Calculated properties

Crystal  Space group  Case  Functional  Remark  Result
ScGaAl₂P₄  P4/mmm  (110) surface plane, 7.7 Å slab  r2SCAN  -  average nearest-neighbor distance 2.480 angstrom; slab thickness d between the centres of the outermost atoms 5.465 angstrom; shortest interatomic distance 2.408 angstrom
In2GaAl2As5  Cm  -  MACE-MPA-0+D3(BJ) (machine-learned potential)  without LO-TO splitting  highest Γ-point phonon frequency 350 cm⁻¹